Simulation summary

[PBE0-D3(BJ)//ωB97X-D3(BJ)] the gas-phase ligand exchange CoCl2 + Si2H6 → CoHCl + SiH3SiH2Cl (remark: not checked against measurements; the saddle lies below the separated products): enthalpy change from separated reactants to the quartet-path TS at 298 K = 36.9 kJ mol⁻¹
[ωB97M-V//ωB97X-D3(BJ)] gas-phase abstraction Mo(PhEt)2 + CH3 → Mo(cyclo[C(CHCH3)CHCHCHCHCH])(PhEt) + CH4, PhEt: ethylbenzene (remark: this method missed its lab check on activation energies): doublet TS enthalpy relative to isolated reactants (T = 298 K) = 42.2 kJ mol⁻¹
[PW6B95-D3(BJ)//ωB97X-D3(BJ)] the gas-phase silylation Ru(C2H5)Cp(CO)2 + SiH2Cl2 → Ru(SiHCl2)Cp(CO)2 + C2H6 (remark: not checked against measurements; part of the path wasn't followed, so the barrier may be higher; a lower saddle may exist): enthalpy of activation at 298 K (singlet pathway, from separated reactants) = 153.7 kJ mol⁻¹
[ωB97M-V//ωB97X-D3(BJ)] gas-phase ligand exchange SiBr4 + Al(N(CH3)2)3 → SiBr3N(CH3)2 + Al(N(CH3)2)2Br (remark: not checked against measurements): enthalpy of activation at 298 K (singlet pathway, from separated reactants) = 7.0 kJ mol⁻¹
[PBE0-D3(BJ)//ωB97X-D3(BJ)] vapor-phase protolysis WOF4 + (CH3)2NNH2 -> WO(CH3N(CH3)NH)F3 + HF (remark: the same calculation in ωB97M-V missed its lab check on activation energies; the saddle lies below the separated products): enthalpy of activation at 298 K (singlet pathway, from separated reactants) = -20.3 kJ mol⁻¹
[ωB97M-V//ωB97X-D3(BJ)] gas-phase reaction Hf(OH)2Cl2 + H2O → Hf(OH)3Cl + HCl (remark: this method missed its lab check on activation energies; the saddle lies below the separated products): enthalpy of activation at 298 K (singlet pathway, from separated reactants) = 17.6 kJ mol⁻¹
[PBE0-D3(BJ)//ωB97X-D3(BJ)] the gas-phase abstraction Ir(Me-amd)(CO)2 + Cl → Ir(CH3NC(CH3)NCH2)(CO)2 + HCl, Me-amd: N,N'-dimethylacetamidinate (remark: the same calculation in ωB97M-V missed its lab check on activation energies): doublet TS enthalpy relative to isolated reactants (T = 298 K) = -69.2 kJ mol⁻¹
[PW6B95-D3(BJ)//ωB97X-D3(BJ)] the gas-phase protolysis Ta(OH)2F3 + H2O → Ta(OH)3F2 + HF (remark: the same calculation in ωB97M-V missed its lab check on activation energies; the saddle lies below the separated products): enthalpy of activation at 298 K (singlet pathway, from separated reactants) = 14.1 kJ mol⁻¹
[PW6B95-D3(BJ)//ωB97X-D3(BJ)] the gas-phase ligand exchange NiCl2 + Si(CH3)3(N(CH3)2) → Ni(N(CH3)2)Cl + SiCl(CH3)3 (remark: not checked against measurements): enthalpy barrier at 298 K with respect to the free reactants on the triplet potential energy surface = 17.9 kJ mol⁻¹
[PW6B95-D3(BJ)//ωB97X-D3(BJ)] the gas-phase ligand exchange WO2Cl2 + SiF4 → WO2ClF + SiClF3 (remark: not checked against measurements): enthalpy of activation at 298 K (singlet pathway, from separated reactants) = 98.5 kJ mol⁻¹
[PBE0-D3(BJ)//ωB97X-D3(BJ)] gas-phase protolysis MoH2(EtCp)2 + N2H4 → MoH(NH2NH)(EtCp)2 + H2 (remark: the same calculation in ωB97M-V missed its lab check on activation energies): enthalpy of activation at 298 K (singlet pathway, from separated reactants) = 234.7 kJ mol⁻¹
[PW6B95-D3(BJ)//ωB97X-D3(BJ)] gas-phase abstraction Al(CH3CH(CH3)O)(CH3)2 + O → Al(CH3CH(CH3)O)(CH2)(CH3) + OH (remark: the same calculation in ωB97M-V missed its lab check on activation energies; the saddle lies below the separated products): enthalpy barrier at 298 K with respect to the free reactants on the triplet potential energy surface = -113.0 kJ mol⁻¹
[CCSD(T)//ωB97X-D3(BJ)] vapor-phase ligand metathesis of TaH3F2 with SiH4 giving TaH4F and SiH3F (remark: not checked against measurements; the saddle lies below the separated products; its basis overbinds saddles with such heavy atoms, so the barrier is probably too low): enthalpy of activation at 298 K (singlet pathway, from separated reactants) = 95.9 kJ mol⁻¹
[CCSD(T)//ωB97X-D3(BJ)] gas-phase reaction Al(CH3)3 + PH3 → Al(CH3)2(PH2) + CH4 (remark: the same calculation in ωB97M-V missed its lab check on activation energies): enthalpy of activation at 298 K (singlet pathway, from separated reactants) = 90.0 kJ mol⁻¹
[PBE0-D3(BJ)//ωB97X-D3(BJ)] homogeneous gas reaction in which RhCl3 oxidatively adds Cl2 to afford RhCl5 (remark: the same calculation in ωB97M-V missed its lab check on activation energies; a ground state's spin is unsure; part of the path wasn't followed, so the barrier may be higher): enthalpy barrier at 298 K with respect to the free reactants on the triplet potential energy surface = 4.6 kJ mol⁻¹
[r²SCAN-D4//ωB97X-D3(BJ)] gas-phase reaction GeH4 + HN(CH3)2 → GeH3N(CH3)2 + H2 (remark: the same calculation in ωB97M-V missed its lab check on activation energies): enthalpy of activation at 298 K (singlet pathway, from separated reactants) = 162.7 kJ mol⁻¹
[CCSD(T)//ωB97X-D3(BJ)] the gas-phase abstraction Si(CH3)4 + O → Si(CH2)(CH3)3 + OH (remark: the same calculation in ωB97M-V missed its lab check on activation energies): enthalpy barrier at 298 K with respect to the free reactants on the triplet potential energy surface = 28.7 kJ mol⁻¹
[r²SCAN-D4//ωB97X-D3(BJ)] vapor-phase ligand metathesis of InHF2 with SiH4 giving InH2F and SiH3F (remark: not checked against measurements): enthalpy of activation at 298 K (singlet pathway, from separated reactants) = -5.9 kJ mol⁻¹
[PW6B95-D3(BJ)//ωB97X-D3(BJ)] gas-phase oxidative addition Rh(C2H4)2(acac) + HBr → RhH(C2H4)2(acac)Br, acac: acetylacetonate (remark: the same calculation in ωB97M-V missed its lab check on activation energies; part of the path wasn't followed, so the barrier may be higher): enthalpy of activation at 298 K (singlet pathway, from separated reactants) = 33.5 kJ mol⁻¹
[ωB97M-V//ωB97X-D3(BJ)] gas-phase protolysis Cu(P(CH3)3)Cp + HCOOH → Cu(P(CH3)3)(HCOO) + CpH (remark: this method missed its lab check on activation energies): enthalpy of activation at 298 K (singlet pathway, from separated reactants) = 21.7 kJ mol⁻¹
[r²SCAN-D4//ωB97X-D3(BJ)] the gas-phase protolysis Ni(CH2CHCH2)Cp + PH3 → Ni(CH2CHCH2)(PH2) + CpH (remark: the same calculation in ωB97M-V missed its lab check on activation energies; the saddle lies below the separated products): enthalpy of activation at 298 K (singlet pathway, from separated reactants) = 68.4 kJ mol⁻¹
[ωB97M-V//ωB97X-D3(BJ)] vapor-phase ligand metathesis of SiHCl3 with BBr3 giving SiHBrCl2 and BBr2Cl (remark: not checked against measurements): enthalpy of activation at 298 K (singlet pathway, from separated reactants) = 117.2 kJ mol⁻¹
[r²SCAN-D4//ωB97X-D3(BJ)] the gas-phase protolysis MoO2Cl2 + CH3SH → MoO2(CH3S)Cl + HCl (remark: the same calculation in ωB97M-V missed its lab check on activation energies): enthalpy of activation at 298 K (singlet pathway, from separated reactants) = 39.7 kJ mol⁻¹
[PW6B95-D3(BJ)//ωB97X-D3(BJ)] gas-phase reaction TaF3I2 + HI → TaF2I3 + HF (remark: the same calculation in ωB97M-V missed its lab check on activation energies): enthalpy of activation at 298 K (singlet pathway, from separated reactants) = 34.8 kJ mol⁻¹